First-principles data

glassy InGaZnO4, O atom (neighbours Ga at 1.85 Å (which has 4 O), In at 2.19 Å (6 O), In at 2.23 Å (6 O), In at 2.63 Å (6 O); 3.93 Å from the defect) at an O vacancy (charge +2; the missing O was bonded to 2 Ga and 1 Zn; nearest metals Ga at 2.3 Å, Zn at 2.4 Å, Ga at 2.4 Å, Ga at 3.1 Å and In at 3.5 Å), 1 eV line broadening, absolute energy scale set by the measured peak of ZnO by r²SCAN with a full core hole (remark: such values missed their lab check; a learned potential made the glass) → X-ray absorption peak energy Ep (O K edge, 5th of 5 peaks) 546.2 eV